Simulation summary

crystal	space group	case	functional	remark	result
YZnGa	Imm2	-	PET-OMAD-S (machine-learned potential)	without LO-TO splitting	highest Γ-point phonon frequency 223 cm⁻¹
intermetallic Co3NiAl2	Cm	+1.6% biaxial strain in (100), no Poisson relaxation	HSEsol	-	magnetic moment 1.0 μB per atom
TiTa3C2Ge2	P3m1	-	r2SCAN	-	electronic density of states near the Fermi level (within about 0.2 eV) 0.424 states/eV per atom; Hill shear modulus 94.45 GPa; VRH Young's modulus 245.7 GPa; elastic constant C11 279.4 GPa; elastic constant C12 158.6 GPa; elastic constant C13 164.9 GPa
PtSeTe	P3m1	-	LDA	doubtful: it includes the strain energy of another functional's geometry	ΔEf -0.4 eV/atom
beta-cesium lead bromide	-	biaxially strained by +2.4% in the (001) plane	r2SCAN	doubtful: the result may have an error that comes from the set-up or the analysis	electron band mass 0.28 m_0
intermetallic Sc2CoIn8	P4/mmm	-	r2SCAN	-	electronic density of states near the Fermi level (within about 0.4 eV) 0.421 states/eV per atom; Hill shear modulus 32.10 GPa; VRH Young's modulus 84.04 GPa; elastic constant C11 127.7 GPa; elastic constant C12 44.32 GPa; elastic constant C13 48.02 GPa
Zr2TaC2 (zirconium tantalum carbide)	C2/c	-	PBEsol	-	ΔEf -0.8 eV/atom
Na5H4F	R-3m	biaxially strained by -1% in the (0001) plane	HSE06	-	V/N 13 Å3/atom
Ca2MnO3	Immm	+1.2% uniaxial strain along [010]	r2SCAN	-	d_max from O to its first coordination shell 2.403 Å; avg. transverse strain εT -0.266 %
intermetallic La4NiPt3Sn2	Cm	+2% biaxial strain in (010), no Poisson relaxation	r2SCAN	-	electronic density of states near the Fermi level (within about 0.2 eV) 0.663 states/eV per atom; strain energy 10.96 meV per atom; average in-plane stress (σxx + σyy)/2 (tensile > 0) 3.388 GPa
InAl3N4 (indium aluminum nitride)	R3m	-	PBEsol	-	V/N 12 Å3/atom
Zr2TiS6 (zirconium titanium sulfide)	P-31m	-	LDA	-	Hill shear modulus 34.20 GPa; VRH Young's modulus 82.50 GPa; elastic constant C11 153.4 GPa; elastic constant C12 32.99 GPa; elastic constant C13 10.91 GPa
MgPd4Ag4	I4/mmm	-1.5% biaxial strain in the (110) plane	MACE-MPA-0 (machine-learned potential)	-	V/N 16 Å3/atom
Mg2CuO2Cl2	I4/mmm	-	PBEsol	-	V/N 15 Å3/atom
intermetallic FeZn2Al6	P-62m	biaxially strained by +1% in the (0001) plane	PBEsol	-	V/N 15 Å3/atom
VPt2Ge (vanadium platinum germanide)	I4/mmm	lattice fixed to that of VNi2Ge	OFR2	-	calculated band gap 0.0 eV